[rev-vdW-DF2] CH₂C(CH)N on θ-CuAl₂(101), Al/Cu termination: net Bader charge on the adsorbate = -2.81 e, work function change on adsorption (one adsorbate per 1.41 nm²) = -0.24 eV, highest harmonic wavenumber of the adsorbate = 3056 cm-1
[r2SCAN+rVV10] adsorbate-free hexagonal La₂O₃(0001), etch step *LaBr2 + HBr(g) → *LaBr2-Br + H (on 1 O), where Br is shared with La (HBr splitting its H-Br bond; once the site has reacted with 2 HBr), simulation cell of 1.20 nm² (remark: the saddle may be that of another motion): change in the cell's outward dipole (at the transition state, from the surface before the step) = 0.11 e Å
[r2SCAN+rVV10] t-Te, point defect Auᵢ: Bader charge of the Au atom (defect charge +1) = -0.23 e
[PBEsol on HSE06 geometries] alpha-Al₂O₃, F_O-F_O, q = -1, S = 1/2, approximately C1 symmetry (remark: this charge is never the stable one): net spin on all the Al atoms = 0.65 electrons, net spin on all the F atoms = 0.05 electrons, net spin on all the O atoms = 0.30 electrons
[PBEsol ΔSCF on r2SCAN+rVV10 geometries] bare amorphous HfO2, surface Hf atom (bonded to 5 O, and to O of the adsorbate; 1.7 Å below the adsorbate-free surface's top heavy atom) beside reacted acetic acid (split into C2H3O2 (on Hf) and H (on O)), coverage 0.84 per nm² (remark: its lab check passed, but had no case like this; one small patch, and a learned potential made the glass; other products may be lower; less sure for a transition metal in a compound): core-level Hf 4f7/2 binding-energy shift (relative to the substrate's own line) = 0.23 eV
[RPBE on rescaled rev-vdW-DF2 geometries] zirconium replacing one silicon atom in the topmost atomic plane of the nickel/silicon-terminated (111) surface of NiSi, shortest axis b, longest axis c (remark: the same calculation in rev-vdW-DF2 missed its lab check on pure metals): substitution energy (Zr taken from solid Zr, Si returned to solid Si) = -0.21 eV, segregation energy (from the like site 4.9 Å deep, negative if this site is favored) = -0.79 eV
[r2SCAN+rVV10] otherwise saturated H/Si(001)-(2×1) surface, reaction F* + H* → HF(g) (recombinative desorption) at facing atoms of two dimer rows (Ge-F and Ge-H), in-plane supercell area of 2.36 nm² (remark: a state with two lone dangling bonds may have a lower, spin-polarized form): zero-point correction to the reaction energy (to the separated products) = -0.01 eV
[r2SCAN + harmonic transition-state theory] O vacancy close to the Si(001)/SiO₂ interface, 5.9 Å into the amorphous SiO2 from interface 1, total charge 0, reaction: Si-Si + HCl → Si-Cl + H-Si (remark: one path at one site in one model; may include a change elsewhere in the stack; only H's modes are counted; no tunnelling; not checked against measurements): kinetic isotope effect on the forward rate, hydrogen over deuterium (at 125 °C) = 2.3, kinetic isotope effect on the forward rate, hydrogen over deuterium (at 400 °C) = 1.9, kinetic isotope effect on the reverse rate, hydrogen over deuterium (at 125 °C) = 2.5, kinetic isotope effect on the reverse rate, hydrogen over deuterium (at 400 °C) = 1.8